Calculated properties

formula	system	functional	remark	result
bare amorphous HfO$_2$ surface	ligand transfer O* + MoF6 → O-MoF5* + F*, which hands F to a top Hf atom (originally bonded to 5 O), 1.19 nm² cell	r2SCAN+rVV10	one patch of a glass that a learned potential made; the saddle may be that of another motion	q$_{Bader}$(O, reacting atom) at the TS -1.05 e; q$_{Bader}$(Hf, reacting atom) at the TS 2.75 e; q$_{Bader}$(Mo, reacting atom) at the TS 3.12 e; q$_{Bader}$(F, reacting atom) at the TS -0.73 e
α-cristobalite SiO$_2$(101) with 4.9 single Si-OH groups per nm²	reaction O-H* + Mn(iPr-amd)2 → O-Mn(iPr-amd)* + HiPr-amd (first ligand exchange; iPr-amd = N,N'-diisopropylacetamidinato), 1.63 nm² cell	r2SCAN+rVV10	-	Bader charge of reacting O (TS) -1.53 e; Bader charge of reacting H (TS) 0.58 e; Bader charge of reacting Mn (TS) 1.44 e